[r²SCAN] Ge (Fd-3m), B on Ge's site at the perfect screw dislocation, Burgers vector 1/2⟨110⟩, line along ⟨110⟩, core structure: glide set, reconstructed with a double period, one defect per 16.1 Å of line: nearest-neighbor distance of B in bulk, q = -1 = 2.15 Å, Löwdin partial charge of B in the bulk for the -1 charge state = -0.58 e